DFT results

With r2SCAN+SOC, we obtain for Mg2Sc2Pd3Pt9 (I4/mmm, #139) (remark: doubtful: it includes the strain energy of another functional's geometry) an E_form of -0.8 eV per atom.

Calculations on Ti2ZrSe4Te2 (P-3m1, #164) with vdW-DF2 yield an electronic DOS in a window of about ±0.2 eV centered on the Fermi energy of 0.368 states/eV per atom.